* wurtzite GaN (space group P63mc), F on N's site next to a vacancy of Ga, net spin 2 μB at charge +1 and 1 μB at charge 0: HSE06 hybrid DFT (remark: the spin is unsure) mass-weighted displacement ΔQ between the charge states (+1/0) 1.76 amu^½ Å, largest displacement of an atom between the charge states (+1/0) 0.13 Å
* a-InGaZnO$_4$ obtained at a quenching rate of 270 K ps⁻¹, O atom (bonded to 3 Ga; 2.85 Å from the defect) at an O vacancy (charge 0; the missing O was bonded to 1 In, 1 Ga and 2 Zn; nearest metals Ga at 1.7 Å, In at 1.8 Å, Zn at 2.5 Å, Zn at 2.6 Å and Ga at 3.4 Å): r2SCAN meta-GGA (remark: such values missed their lab check; a learned potential made the glass) quadrupole coupling C_Q of ¹⁷O 4.78 MHz, field-gradient asymmetry η 0.52
* Si(111), with one H on each top Si atom, ordered monolayer of the alkene C4H8 (Si-H* + R-CH=CH2 → Si-CH2CH2R*, R = ethyl), 5.21 molecules per nm², 2 per cell: optB88-vdW on rev-vdW-DF2 geometries (remark: this kind of calculation missed its lab check; such changes were mostly too negative) change in work function on coating (the step in the vacuum level, with no band bending) -0.90 eV
* sapphire (aluminum oxide), carbon interstitial defect (C$_\text{i}$), net magnetization 1 μB (q = +1), 0 μB (q = 0), metastable geometry for q = 0: r2SCAN meta-GGA (remark: one charge is never the lowest (negative U); one vibration describes it poorly; such values missed their lab check) Huang Rhys factor (charge +1, from the geometry of charge 0) 23, effective phonon energy (charge +1, along the +1/0 configuration coordinate) 80 meV, Huang Rhys factor (charge 0, from the geometry of charge +1) 45, effective phonon energy (charge 0, along the +1/0 configuration coordinate) 64 meV, emission width at 0 K (hole capture at charge 0) 0.55 eV